First-principles data

| Formula | Space group | Theory | m_e* [m_0] |
|---|---|---|---|
| LiScC | #216 | r2SCAN | 0.83 |
| NaAg2BiBr4Cl2 | #1 | PBEsol | 1.03 |